1. (101) surface of α-cristobalite SiO2 with 4.9 Q³ silanols/nm², band of the bend of OH bonded to Si (mixed with the motion of the slab's own bonds; one mode per cell) at the reacting site before the step O-HfCl3* + H → O-HfCl2* + HCl (earlier: HfCl4 binds at O-H and loses Cl as HCl), 1.6 nm² surface cell: r2SCAN+rVV10 (remark: less sure, as it couples to atoms that were held) relative contribution of the named vibration to the band 59 %
2. NH2 on Ir(111) at an initial Cp coverage of 1.9 nm⁻², supercell area of 1.61 nm²: r2SCAN+rVV10//rev-vdW-DF2 (remark: the same calculation in rev-vdW-DF2 missed its lab check on clean surfaces; the layer rearranges into a lower form than its reference) formation energy with NH3(g) and H2(g) as reference states -0.30 eV
3. In-Zn-O in the amorphous phase (In:Zn at. ratio 1:3), Zn atom (bonded to 4 O; 3.37 Å from the defect) at an O vacancy (charge +2; the missing O was bonded to 4 Zn; nearest metals Zn at 1.5 Å, Zn at 1.9 Å, Zn at 2.8 Å, Zn at 2.9 Å and Zn at 3.0 Å): r2SCAN (remark: such values missed their lab check; a learned potential made the glass; includes a lasting rearrangement of the glass) ⁶⁷Zn C_Q 17.3 MHz, electric field gradient asymmetry parameter 0.56
4. interstitial H in amorphous In-Sn-O with an In/Sn atomic ratio of 9/1, mean over samples, Fermi level at the conduction band minimum, against ½H2: DD-PBE0 (remark: a learned potential made the glass; the activation energy is too high, to judge by measurements on In-Ga-Zn oxides) E_form,min + E_mig (long-range), charge +1 -0.09 eV